Calculated properties

Calculations on BaZnF4 [Cmc21] with r2SCAN yield a density ρ of 5.21 g cm⁻³, a signed distance to the hull of all other phases (positive above) of 2 meV/atom and an energy of cohesion of 4.58 eV atom⁻¹.